Computed values

## Ga1 In1 O4 Zn1 [P2/m], rhenium-on-gallium substitution (Re_Ga), Ga and Zn ordered in rows, charge +4, atom: Zn with 4 O at 1.90 to 2.13 Å, 3.4 Å from the defect
HSE06 ΔSCF on r2SCAN geometries results
remark: such values missed their lab check, which had only other elements
EB(Zn 2p) − EB(Zn 2p, perfect crystal): 1.68 eV